First-principles data

We ran PBE on VHf2S2Se4 (C2/m) (remark: doubtful: a missing or small moment may come from starting with too little spin, or none) and found that its density of states within about 0.2 eV of the Fermi level is 0.578 states/eV per atom.
When InGa2N3 (I4/mmm) is calculated with LDA (remark: doubtful: the gap is so narrow that the bands may be crossed or inverted), the calculated smallest direct gap is 1.391 eV.
When titanium orthosilicate (Cmmm) (-0.75% [100] uniaxial strain) is calculated with r²SCAN0, the calculated band gap is 3.75 eV.
We ran PBEsol on RhPd3 (Pm-3m) and found that its volume is 14.3 Å³/atom.